Computed values

With LAK on r²SCAN geometries, we obtain for an O atom (bonded to 1 In, 1 Ga and 1 Zn; 3.51 Å from the defect) at an O vacancy (charge +2; the missing O was bonded to 1 Ga and 2 Zn; nearest metals Zn at 2.3 Å, Zn at 3.0 Å, Ga at 3.4 Å, Zn at 3.5 Å and Ga at 3.6 Å) in InGaZnO4 in the amorphous state (remark: such values missed their lab check; a learned potential made the glass; includes a lasting rearrangement of the glass) a C_Q (e²qQ/h) of ¹⁷O of 4.43 MHz.

Calculations on the reaction Mo(CO)6 → Mo(CO)5* + CO at a full inhibitor layer of butanoic acid (bound by nPrCOOH + OH* → C4H7O2* + H2O; 3.4 per nm²) on non-crystalline SiO2 with 4.1 surface OH groups per square nanometer (supercell area 1.45 nm², p_gas = 10 Pa) with transition-state theory on ωB97M-V//r²SCAN+rVV10 (remark: not checked against measurements; one patch of a glass that a learned potential made; the slab has a lower form; with estimated vibrations) yield a log10 of net reaction events per site per second at 150 °C, disregarding competing reactions of -9.9, a log10 of net reaction events per site per second at 250 °C, disregarding competing reactions of -8.1 and a log10 of net reaction events per site per second at 350 °C, disregarding competing reactions of -6.9.